Calculated properties

| compound | symmetry | system | method | result |
|---|---|---|---|---|
| CsNbO<sub>6</sub>Te | Ima2 | temperature: 300 | Boltzmann equation in PET-MAD, on a structure that the potential relaxed and DFT didn't | coherence fraction κ<sub>C</sub>/κ<sub>L</sub> at 300 K (MLIP, BTE) 12 %; Γ<sub>4ph</sub>/Γ<sub>total</sub> of heat-carrying modes (300 K, BTE, ML potential) 10 %; cutoff MFP giving half of the total lattice thermal conductivity at 300 K by the BTE with a machine-learned force field 10.1 nm |
| LiSc2CF3 | P63/mmc | temperature: 300 | Boltzmann equation in PET-MAD, on a structure that the potential relaxed and DFT didn't | coherence fraction κ<sub>C</sub>/κ<sub>L</sub> at 300 K (MLIP, BTE) 7 %; Γ<sub>4ph</sub>/Γ<sub>total</sub> of heat-carrying modes (300 K, BTE, ML potential) 9 %; cutoff MFP giving half of the total lattice thermal conductivity at 300 K by the BTE with a machine-learned force field 8.1 nm |
| KCuPdO2 | Pnma | temperature: 300 | Boltzmann equation in PET-MAD, on a structure that the potential relaxed and DFT didn't | coherence fraction κ<sub>C</sub>/κ<sub>L</sub> at 300 K (MLIP, BTE) 12 %; Γ<sub>4ph</sub>/Γ<sub>total</sub> of heat-carrying modes (300 K, BTE, ML potential) 22 %; cutoff MFP giving half of the total lattice thermal conductivity at 300 K by the BTE with a machine-learned force field 4.3 nm |
| BCsO<sub>4</sub>Zr | P-62m | temperature: 300 | Boltzmann equation in PET-MAD, on a structure that the potential relaxed and DFT didn't | coherence fraction κ<sub>C</sub>/κ<sub>L</sub> at 300 K (MLIP, BTE) 11 %; Γ<sub>4ph</sub>/Γ<sub>total</sub> of heat-carrying modes (300 K, BTE, ML potential) 7 %; cutoff MFP giving half of the total lattice thermal conductivity at 300 K by the BTE with a machine-learned force field 8.7 nm |
| arsenopyrite-type RuSbTe | P2<sub>1</sub>/c | temperature: 300 | Boltzmann equation in PET-OMat, on a structure that the potential relaxed and DFT didn't | coherence fraction κ<sub>C</sub>/κ<sub>L</sub> at 300 K (MLIP, BTE) 1 %; Γ<sub>4ph</sub>/Γ<sub>total</sub> of heat-carrying modes (300 K, BTE, ML potential) 3 %; cutoff MFP giving half of the total lattice thermal conductivity at 300 K by the BTE with a machine-learned force field 85.2 nm |
| BaY2S4 | Pnma | temperature: 300 | Boltzmann equation in PET-MAD, on a structure that the potential relaxed and DFT didn't | coherence fraction κ<sub>C</sub>/κ<sub>L</sub> at 300 K (MLIP, BTE) 7 %; Γ<sub>4ph</sub>/Γ<sub>total</sub> of heat-carrying modes (300 K, BTE, ML potential) 4 %; cutoff MFP giving half of the total lattice thermal conductivity at 300 K by the BTE with a machine-learned force field 36.3 nm |
| La2Lu2OsBr4 | C2/c | temperature: 300 | Boltzmann equation in PET-OMat, on a structure that the potential relaxed and DFT didn't | coherence fraction κ<sub>C</sub>/κ<sub>L</sub> at 300 K (MLIP, BTE) 30 %; Γ<sub>4ph</sub>/Γ<sub>total</sub> of heat-carrying modes (300 K, BTE, ML potential) 14 %; cutoff MFP giving half of the total lattice thermal conductivity at 300 K by the BTE with a machine-learned force field 6.7 nm |
| boron monosulfide (BS) | I4/m | temperature: 300 | Boltzmann equation in PET-MAD, on a structure that the potential relaxed and DFT didn't | coherence fraction κ<sub>C</sub>/κ<sub>L</sub> at 300 K (MLIP, BTE) 0.0 %; Γ<sub>4ph</sub>/Γ<sub>total</sub> of heat-carrying modes (300 K, BTE, ML potential) 2 %; cutoff MFP giving half of the total lattice thermal conductivity at 300 K by the BTE with a machine-learned force field 159.3 nm |
| NaGaGeP2 | R3m | temperature: 300 | Boltzmann equation in PET-MAD, on a structure that the potential relaxed and DFT didn't | coherence fraction κ<sub>C</sub>/κ<sub>L</sub> at 300 K (MLIP, BTE) 2 %; Γ<sub>4ph</sub>/Γ<sub>total</sub> of heat-carrying modes (300 K, BTE, ML potential) 15 %; cutoff MFP giving half of the total lattice thermal conductivity at 300 K by the BTE with a machine-learned force field 23.6 nm |
| Ba<sub>3</sub>GeO | Pnma | temperature: 300 | Boltzmann equation in PET-MAD, on a structure that the potential relaxed and DFT didn't | coherence fraction κ<sub>C</sub>/κ<sub>L</sub> at 300 K (MLIP, BTE) 21 %; Γ<sub>4ph</sub>/Γ<sub>total</sub> of heat-carrying modes (300 K, BTE, ML potential) 12 %; cutoff MFP giving half of the total lattice thermal conductivity at 300 K by the BTE with a machine-learned force field 7.8 nm |
| KCuS | Pnma | temperature: 300 | Boltzmann equation in PET-MAD, on a structure that the potential relaxed and DFT didn't | coherence fraction κ<sub>C</sub>/κ<sub>L</sub> at 300 K (MLIP, BTE) 11 %; Γ<sub>4ph</sub>/Γ<sub>total</sub> of heat-carrying modes (300 K, BTE, ML potential) 22 %; cutoff MFP giving half of the total lattice thermal conductivity at 300 K by the BTE with a machine-learned force field 8.1 nm |
| MgSc2S4 | Fd-3m | temperature: 300, grain: 50 | Boltzmann equation in PET-MAD, on a structure that the potential relaxed and DFT didn't | coherence fraction κ<sub>C</sub>/κ<sub>L</sub> at 300 K (MLIP, BTE) 3 %; Γ<sub>4ph</sub>/Γ<sub>total</sub> of heat-carrying modes (300 K, BTE, ML potential) 5 %; cutoff MFP giving half of the total lattice thermal conductivity at 300 K by the BTE with a machine-learned force field 88.8 nm; average lattice thermal conductivity at 300 K for a grain size of 50 nm (BTE, machine-learning potential) 4.65 W/m-K |